Relaxed structures from a DFT study of the reaction SiH3Cl* → SiH3* + Cl* on Si-terminated tetragonal WSi2(112) precovered with 4.0 N(CH3)2 per nm²

They can include metastable forms and reference structures, such as a clean host or a free molecule. Learned potentials proposed many of the starting structures, and made any amorphous part.

A slab (C10H30N5Si60W24), relaxed in rev-vdW-DF2 with the first 48 atoms held:
129
Lattice="12.8777 0 0 -3.2607 9.6582 0 0 0 27.5" pbc="T T F"
Si 3.079 3.092 6
Si 9.518 3.092 6
Si -0.154 6.311 6
Si 6.285 6.311 6
Si 3.051 9.531 6
Si 9.49 9.531 6
Si 5.51 2.3 6.67
Si 11.949 2.3 6.67
Si 2.276 5.519 6.67
Si 8.715 5.519 6.67
Si -0.957 8.739 6.67
Si 5.482 8.739 6.67
W 1.479 1.485 7.322
W 7.918 1.485 7.322
W 4.685 4.705 7.322
W 11.124 4.705 7.322
W 1.451 7.924 7.322
W 7.89 7.924 7.322
Si 3.887 0.671 7.973
Si 10.326 0.671 7.973
Si 0.654 3.89 7.973
Si 7.093 3.89 7.973
Si 3.86 7.109 7.973
Si 10.299 7.109 7.973
Si 3.085 3.098 8.643
Si 9.524 3.098 8.643
Si -0.148 6.317 8.643
Si 6.29 6.317 8.643
Si 3.057 9.537 8.643
Si 9.496 9.537 8.643
W 5.493 2.283 9.294
W 11.932 2.283 9.294
W 2.26 5.503 9.294
W 8.699 5.503 9.294
W -0.973 8.722 9.294
W 5.465 8.722 9.294
Si 1.462 1.468 9.946
Si 7.901 1.468 9.946
Si 4.668 4.688 9.946
Si 11.107 4.688 9.946
Si 1.435 7.907 9.946
Si 7.874 7.907 9.946
Si 3.893 0.676 10.616
Si 10.332 0.676 10.616
Si 0.66 3.896 10.616
Si 7.099 3.896 10.616
Si 3.866 7.115 10.616
Si 10.304 7.115 10.616
W 3.085 3.092 11.245
W 9.513 3.1 11.26
W -0.151 6.315 11.262
W 6.29 6.311 11.271
W 3.055 9.538 11.26
W 9.5 9.535 11.263
Si 5.515 2.303 11.871
Si 11.942 2.313 11.887
Si 2.276 5.521 11.876
Si 8.718 5.516 11.885
Si -0.962 8.736 11.881
Si 5.477 8.748 11.884
Si 1.475 1.456 12.758
Si 7.908 1.457 12.781
Si 4.656 4.678 12.768
Si 11.096 4.66 12.817
Si 1.429 7.894 12.78
Si 7.872 7.9 12.776
W 10.354 0.691 13.131
W 0.69 3.914 13.149
W 3.87 7.121 13.144
W 3.915 0.693 13.151
W 7.123 3.928 13.19
W 10.312 7.121 13.161
Si 3.059 3.048 13.839
Si 9.514 3.021 13.882
Si -0.173 6.245 13.863
Si 6.239 6.282 13.876
Si 3.053 9.457 13.872
Si 9.484 9.465 13.864
Si 5.582 2.28 14.336
Si -0.64 2.172 14.496
Si 2.428 5.483 14.503
Si 8.827 5.538 14.537
Si -0.728 8.618 14.495
Si 5.71 8.666 14.502
H 8.06 1.123 16.108
H 2.118 1.123 16.232
N -0.729 2.202 16.244
N 2.526 5.363 16.233
N -0.684 8.72 16.245
N 5.657 8.858 16.241
H -0.967 4.295 16.263
N 8.72 5.513 16.275
H 1.411 3.579 16.406
H 7.281 3.979 16.361
H 3.727 7.082 16.369
H 12.26 0.114 16.544
H 10.098 7.09 16.482
H -0.197 6.698 16.61
H 6.673 7.073 16.674
C 8.191 0.307 16.836
C 2.614 0.377 16.869
C 11.653 3.415 16.873
H 10.55 3.388 16.981
C 2.053 4.234 17.011
C 7.904 4.585 17.035
C 3.399 6.237 16.991
H 3.653 0.724 17.056
C 11.901 1.022 17.053
C 9.543 6.374 17.106
C -0.134 7.682 17.098
C 6.236 7.936 17.196
H 3.924 9.656 17.192
H 10.825 0.893 17.267
H 4.297 5.689 17.34
H 0.933 7.871 17.334
H 2.906 3.633 17.39
H 8.531 3.9 17.641
H 8.741 0.716 17.704
H 7.237 5.124 17.735
H 10.267 5.784 17.701
H 2.084 0.346 17.839
H 8.919 6.946 17.819
H 7.042 8.423 17.779
H -0.784 3.542 17.879
H 1.474 4.58 17.888
H 2.88 6.633 17.886
H 5.485 7.568 17.921
H 12.437 1.106 18.018
H -0.688 7.634 18.055
